Simulation summary

* amorphous SiO2 with 4.1×10¹⁴ OH/cm², reaction O-H* + SiMe3Cl → O-SiMe3* + HCl (first ligand exchange), periodic surface cell, 1.45 nm²: r²SCAN+rVV10 (remark: this method missed its lab check on barriers; one patch of a glass that a learned potential made; the reference surface relaxed to a lower form) activation energy with respect to the adsorbed reactant 1.25 eV, TS energy vs. separated reactants 0.44 eV, reverse activation energy from the adsorbed products 0.99 eV, overall reaction barrier, maximum energy rise from any state to a subsequent state, including product desorption 1.25 eV
* stepped 4H-SiC(000-1) surface with bilayer steps, H-terminated except at the reaction site, reaction SiCl3CH3(g) → SiCl2CH3* + Cl* (dissociative adsorption; SiCl2CH3 goes to the C atom and Cl to the Si atom) at an atom of a step's edge and a top atom bonded to it (bare Si and bare C), periodic surface cell, 2.62 nm²: ωB97M-V//r²SCAN+rVV10 (remark: r2SCAN+rVV10 missed its lab check on barriers) activation energy with respect to the adsorbed reactant 0.15 eV, TS energy vs. separated reactants -0.50 eV, reverse activation barrier Ea(rev) 2.99 eV, energetic span of the reaction path (largest rise from any state to a later one) 0.15 eV
* uncovered Si0.5Ge0.5(001) growth surface with 2×1 surface symmetry, reaction Si2H6(g) → Si2H5* + H* (dissociative adsorption) at the two atoms of one dimer (bare Si and bare Si), periodic surface cell, 2.46 nm²: RPBE//r²SCAN+rVV10 (remark: r2SCAN+rVV10 missed its lab check on barriers; one random arrangement of the alloy) activation energy with respect to the adsorbed reactant 0.14 eV, TS energy vs. separated reactants 0.32 eV, reverse activation barrier Ea(rev) 1.85 eV, energetic span of the reaction path (largest rise from any state to a later one) 0.32 eV
* Ir(111), with a quarter layer of O in fcc hollows (2×2), reaction RuCp2 → C10H9Ru* + H* (dissociative adsorption), periodic surface cell, 1.02 nm²: r²SCAN+rVV10 (remark: this method missed its lab check on barriers; a higher saddle may lie on the way; the saddle covers only a later part of the step) Ea from the start of the path 0.02 eV, TS energy vs. separated reactants -1.26 eV, reverse activation barrier Ea(rev) 0.05 eV, energetic span of the reaction path (largest rise from any state to a later one) 0.02 eV
* bare copper(111), reaction SiMe3Cl → SiMe3* + Cl* (SiMe3Cl = chlorotrimethylsilane), simulation cell cross-section 0.88 nm²: RPBE//r²SCAN+rVV10 (remark: r2SCAN+rVV10 missed its lab check on barriers) energy barrier with respect to the adsorbed state 1.39 eV, apparent activation energy relative to the separated reactants 1.78 eV
* clean (10-10) face of AlN, reaction Si (adatom) + Al (top layer) → Si (top layer) + Al (adatom) (an adatom's exchange into the top layer), periodic surface cell, 1.23 nm²: HSE06-D3(BJ)//r²SCAN+rVV10 (remark: not checked against measurements) forward activation energy 1.64 eV, reverse activation barrier Ea(rev) 1.52 eV
* Si(100)-2×1 fully terminated by H–Si–Si–H dimers, reaction Si-H* + AlMe2(OiPr) → Si-Me* + AlHMe(OiPr) (ligand's swap with surface hydrogen), slab area 1.18 nm² per cell: RPBE//r²SCAN+rVV10 (remark: not checked against measurements) ΔE‡ relative to the adsorbed reactants 1.26 eV, energy of the transition state with respect to the infinitely separated reactants 1.66 eV, reverse activation energy relative to the adsorbed products 1.26 eV, effective barrier with desorption included (largest climb from any state to a later one along the reaction path) 1.66 eV
* amorphous CaMgSi2O6 network, reaction Mg-O + H2O → Mg-OH + H-O of one molecule with one Mg-O bond, at one 1.97 Å bond picked as typical, with the attacked Mg bonded to 6 O, and the leaving O to 1 Si, 1 Mg and 1 Ca at angles of 101° and 129° to the bond: r²SCAN+rVV10 (remark: barely checked against measurements; a learned potential made the glass; other bonds change too; probably about 0.2 eV too low, to judge by coupled cluster on molecules; the search is unsure in glasses with a metal; includes the molecule's move from another atom, where it may react more easily; the attacked bond doesn't fully break) barrier height from the molecule's lowest-energy configuration adjacent to the bond 1.33 eV
* otherwise clean (10-10)-oriented GaN surface, reaction H* + H* → H2(g) (recombinative desorption) at two bonded surface atoms (Ga-H and N-H), periodic surface cell, 1.32 nm²: RPBE//r²SCAN+rVV10 (remark: r2SCAN+rVV10 missed its lab check on barriers) forward activation energy 2.40 eV, reverse activation energy from the adsorbed products 0.79 eV
* β-Si3N4(0001) with 6.0 NH2 and 6.0 NH per nm², reaction N-SiH2I* + H → N-SiH2* + HI (ligand's removal by a hydrogen atom; following N-H* + SiH2I2 → N-SiH2I* + HI; the grafted Si is bonded to one NH of the surface), 1.50 nm² cell: rev-vdW-DF2//r²SCAN+rVV10 (remark: not checked against measurements; the saddle may be that of another motion) ΔE‡ relative to the adsorbed reactants 0.04 eV, energy of the transition state with respect to the infinitely separated reactants -0.12 eV, reverse activation energy relative to the adsorbed products 0.02 eV, effective barrier with desorption included (largest climb from any state to a later one along the reaction path) 0.29 eV
* amorphous MoO3, OH coverage 4.1 nm⁻² (native MoOx model), reaction HfCp(NMe2)3 → Hf(C5H5)(NMe2)2* + NMe2* (HfCp(NMe2)3 = (cyclopentadienyl)tris(dimethylamido)hafnium), simulation cell cross-section 1.46 nm²: optB88-vdW//r²SCAN+rVV10 (remark: r2SCAN+rVV10 missed its lab check on barriers; a lower path may exist; an electron probably moves on adsorption; its electronic state is in doubt; one patch of a glass that a learned potential made; the path was followed in a higher electronic state) energy barrier with respect to the adsorbed state 0.50 eV
* OH-covered wurtzite ZnO(0001) with 5.6 bridging OH groups per nm², reaction O-ZnEt* + OH → O-Zn(OH)* + Et (ligand's substitution by a radical; following O-H* + ZnEt2 → O-ZnEt* + C2H6; the grafted Zn is bonded to one O and one OH of the surface), periodic surface cell, 1.08 nm²: rev-vdW-DF2//r²SCAN+rVV10 (remark: not checked against measurements; no saddle was found; the polar slab has an unscreened field; the surface has already gained unpaired spins) activation energy with respect to the adsorbed reactant 0.74 eV
* bare ruthenium(0001), reaction EtI → C2H4* + I* + H* (in which further bonds part too; EtI = iodoethane), simulation cell cross-section 1.01 nm²: RPBE//r²SCAN+rVV10 (remark: r2SCAN+rVV10 missed its lab check on barriers; a lower path may exist; a structure isn't fully relaxed; its electronic state is in doubt) energy barrier with respect to the adsorbed state 0.18 eV, apparent activation energy relative to the separated reactants -0.23 eV
* amorphous HfO2 with 6.7 OH per 100 Å² of surface, reaction [C5H7O2]* + Ru(EtCp)2 → EtCp* + [C5H7O2]Ru(EtCp)* (Ru(EtCp)2 = bis(ethylcyclopentadienyl)ruthenium) at a full inhibitor layer of acetylacetone (enol) (bound by Hacac + OH* → C5H7O2* + H2O; 3.3 per nm²), less one molecule per cell,, simulation cell cross-section 1.19 nm²: HSE06-D3(BJ)//r²SCAN+rVV10 (remark: not checked against measurements; crowded by its periodic images; from a constrained structure, not a true saddle; one patch of a glass that a learned potential made) energy barrier with respect to the adsorbed state 5.39 eV
* clean Si(001)-2×1, strained by +3.0% in its plane, reaction As (second layer) + Si (top layer) → As (top layer) + Si (second layer) (direct exchange between the top two layers; the two bonded atoms swap places directly, with no adatom or vacancy to help), 2.51 nm² cell: rev-vdW-DF2//r²SCAN+rVV10 (remark: not checked against measurements; a bare dimer is flat rather than buckled in some state; a higher saddle may lie on the way; a structure isn't fully relaxed; its electronic state is in doubt; on this stretched face a flat dimer may be lower) forward activation energy 1.14 eV, Ea,rev (from an intermediate) 1.83 eV
* MgO(111) hydroxylated to 13.1 bridging OH per nm², reaction OH* + CF3COOH → O2CCF3* + H2O (surface group's replacement), periodic surface cell, 0.91 nm²: RPBE//r²SCAN+rVV10 (remark: not checked against measurements; a barrierless path may exist; a higher saddle may lie on the way; a lower path may exist; the saddle covers only a later part of the step; the saddle may be that of another motion) Ea from the start of the path 0.59 eV, TS energy vs. separated reactants 0.06 eV, Ea,rev (from an intermediate) 0.39 eV